Calculated properties

At the HISS level, the (010) surface of K2Ni3Se4 (Fddd) (5.2 Å film) (remark: doubtful: it includes the strain energy of another functional's geometry) shows a surface energy γ of 0.89 J/m².

According to r²SCAN, a (100)-oriented surface of LaPd4Sn2 (P42/mnm, No. 136) (film thickness 8.0 Å) (remark: doubtful: it includes the strain energy of another functional's geometry) has a surface energy γ of 1.04 J/m².

According to vdW-DF-C09, a (11-20)-oriented surface of BaGaAl (P-6m2, No. 187) (film thickness 17.7 Å) (remark: doubtful: it includes the strain energy of another functional's geometry) has a surface energy γ of 1.06 J/m².

At the PBEsol level, a (100)-oriented surface of Ca2Ir2Ga (Immm, No. 71) (film thickness 6.0 Å) shows a surface energy γ of 1.37 J/m².

According to r2SCAN+D3(BJ)-ATM, a (100)-oriented surface of Na2CdTiO4 (I-4, No. 82) (film thickness 12.7 Å) has a surface energy γ of 1.04 J/m².

At the HSE06 level, a (11-20)-oriented surface of CsRbHCl (R3m, No. 160) (film thickness 4.5 Å) shows a surface energy γ of 0.16 J/m².

According to r2SCAN+SOC, a (110)-oriented surface of NbW2Mo (F-43m, No. 216) (film thickness 4.5 Å) has a surface energy γ of 3.05 J/m².

At the PBEsol+D3(BJ) level, a (11-20)-oriented surface of Cs2K2HgSb2 (R-3m, No. 166) (film thickness 15.2 Å) (remark: doubtful: it includes the strain energy of another functional's geometry) shows a surface energy γ of 0.31 J/m².

According to vdW-DF, the (010) surface of Nb5Ge (Cmmm) (13.5 Å film) (remark: doubtful: it includes the strain energy of another functional's geometry) has a surface energy γ of 2.50 J/m².

At the MACE-MPA-0 (machine-learned potential) level, the (100) surface of Fe2Co5Ge (Pbam) (12.2 Å film) shows a surface energy γ of 2.22 J/m².

According to HSE06, a (100)-oriented surface of NiSeO3 (Pnma, No. 62) (film thickness 5.8 Å) (remark: not the ground state) has a surface energy γ of 0.48 J/m².

According to PET-OMat-S (machine-learned potential), a (100)-oriented surface of Pb5S2Se3 (Immm, No. 71) (film thickness 8.5 Å) has a surface energy γ of 0.24 J/m².

According to HISS, a (100)-oriented surface of Hf3Al2 (P42/mnm, No. 136) (film thickness 3.7 Å) (remark: doubtful: it includes the strain energy of another functional's geometry) has a surface energy γ of 2.26 J/m².

According to HSE06, a (010)-oriented surface of Ca2Ni (Pnma, No. 62) (film thickness 5.9 Å) (remark: doubtful: it includes the strain energy of another functional's geometry) has a surface energy γ of 0.64 J/m².

At the N12 level, a (100)-oriented surface of MgY4In3 (I4/mmm, No. 139) (film thickness 7.9 Å) (remark: doubtful: it includes the strain energy of another functional's geometry) shows a surface energy γ of 1.12 J/m².

At the r²SCAN level, the (10-10) surface of Mo2CrRuN4 (P-3m1) (9.7 Å film) (remark: doubtful: the reference from which the result counts may be unsound) shows a surface energy γ of 1.28 J/m².

According to r2SCAN+D3(BJ), the (10-10) surface of Mo2Zn (P-3m1) (19.1 Å film) has a surface energy γ of 3.65 J/m².

According to r²SCAN, the (0001) surface of Pt3Zn2 (R-3m) (10.6 Å film) has a surface energy γ of 1.13 J/m².

At the r²SCAN level, a (100)-oriented surface of theta-Al2O3 (C2/m, No. 12) (film thickness 22.9 Å) shows a surface energy γ of 0.81 J/m². As measured, Al2O3 (phase not stated) has a mean surface energy of 0.9 J/m².

At the MACE-MPA-0 (machine-learned potential) level, a (100)-oriented surface of CeOBiS2 (P4/nmm, No. 129) (film thickness 8.1 Å) shows a surface energy γ of 0.43 J/m².

At the HSE06 level, a (100)-oriented surface of La4Ag3Sn (I4/mmm, No. 139) (film thickness 5.4 Å) (remark: doubtful: it includes the strain energy of another functional's geometry) shows a surface energy γ of 0.78 J/m².

At the PET-OMat-S (machine-learned potential) level, the (001) surface of La3NiCu3 (C2/m) (14.5 Å film) shows a surface energy γ of 0.87 J/m².

At the rev-vdW-DF2 level, the (100) surface of NbPtPd4 (Cmmm) (5.9 Å film) (remark: doubtful: it includes the strain energy of another functional's geometry) shows a surface energy γ of 2.23 J/m².

According to HSEsol, the (110) surface of CaSn2S3 (I4/mmm) (8.6 Å film) (remark: doubtful: it includes the strain energy of another functional's geometry) has a surface energy γ of 0.35 J/m².

According to HSE06, the (110) surface of quaternary Heusler MnRhCoSn (F-43m) (4.3 Å film) (remark: doubtful: it includes the strain energy of another functional's geometry) has a surface energy γ of 1.55 J/m².

At the HISS level, a (110)-oriented surface of Y5PdCu4 (P4/mmm, No. 123) (film thickness 9.7 Å) (remark: doubtful: it includes the strain energy of another functional's geometry) shows a surface energy γ of 1.15 J/m².

According to HSE06, the (110) surface of CaYCu2Ga4 (Amm2) (7.1 Å film) (remark: doubtful: it includes the strain energy of another functional's geometry) has a surface energy γ of 1.18 J/m².

According to r²SCAN, the (10-10) surface of La3ZnAl3Si2 (P-62m) (18.7 Å film) has a surface energy γ of 1.00 J/m².

At the r²SCAN level, a (101)-oriented surface of Sc5PtAu4 (P4/mmm, No. 123) (film thickness 9.9 Å) shows a surface energy γ of 1.53 J/m².

According to PET-OMat-S (machine-learned potential), a (0001)-oriented surface of Co4Ni3 (P63/m, No. 176) (film thickness 5.9 Å) has a surface energy γ of 2.08 J/m².

According to r2SCAN+rVV10, the (001) surface of SrTcO3 (C2/m) (8.2 Å film) has a surface energy γ of 1.26 J/m².

At the rev-vdW-DF2 level, a (110)-oriented surface of HfTi3Ga2 (Pmc21, No. 26) (film thickness 9.5 Å) (remark: doubtful: it includes the strain energy of another functional's geometry) shows a surface energy γ of 2.09 J/m².